Simulation summary

Within r2SCAN+D4, tetragonal Yb4P2O (I4/mmm) (remark: 4f levels left out) is found to have a hole mass (harmonic mean over directions) of 0.533 m_e and a median energy of the optical transitions of 4.686 eV.

Within r²SCAN, HfV2WO10 (P4) (at 5 GPa) is found to have a lattice constant a of 6.578 Å, a lattice constant c of 3.946 Å, a density of 6.070 g/cm³, a mean distance to the nearest neighbour of 1.744 Å, a shortest distance from W to its first shell of neighbours of 1.756 Å and a longest distance from W to its first shell of neighbours of 1.905 Å.

Within DFT-LDA, rhombohedral AlAuAg2Sc4 (R-3m) is found to have a volume of 18.4 Å³ per atom.

orthorhombic SnGe3Se3Te (Amm2) (+2% biaxial strain in the (100) plane) was studied in HSE06+BSE, where its median energy of the optical transitions equals 1.852 eV.

Ti3NbCo2 (P4/mmm) was studied in GGA-PBEsol, where its elastic constant C33 equals 205.4 GPa, its elastic constant C44 equals 66.68 GPa, its Poisson's ratio (Hill average) equals 0.366, its longitudinal speed of sound in a polycrystal equals 5.913 km/s, its transverse speed of sound in a polycrystal equals 2.717 km/s and its elastic Debye temperature equals 377.7 K.

tetragonal Mo6Ta (I4/mmm) was studied in HISS, where its density of states within about 0.2 eV of the Fermi level equals 0.257 states/eV per atom.

Hg2ZnSb2 (P3m1) (+1% biaxial strain in the (0001) plane) was studied in HSE, where its computed band gap equals 0.00 eV.

rhombohedral C4Cl3CoO4Si (R3) (+1.5% uniaxial strain along [11-20]) was studied in vdW-DF-cx (remark: doubtful), where its electron effective mass equals 8.00 electron masses.

Within r²SCAN, Ba6ZrO8 (Fm-3m) is found to have a volume of 20.8 Å³ per atom.

orthorhombic Bi3Sn2Au6Sb (Amm2) (-0.8% uniaxial strain along [001]) was studied in PET-MAD-S 1.6 (machine-learned potential), where its volume equals 24.3 Å³ per atom.

monoclinic Hg2Mg2S3Se (C2/m) was studied in SevenNet-0 (machine-learned potential), where its highest zone-centre vibration of the computed cell equals 325.1 cm⁻¹.

Within GFN1-xTB (tight binding), Ge7C (Pmm2) (+2% biaxial strain in the (010) plane) is found to have a computed band gap of 0.00 eV.